formula, space group, method, mean Y-site bond distance (CN = 8) [Å]
SrYO₄, "Cm, no. 8", PBEsol, 2.429
YBiO₄, "C2/c, no. 15", r²SCAN, 2.377
M'-type YTaO₄, -, r²SCAN, 2.372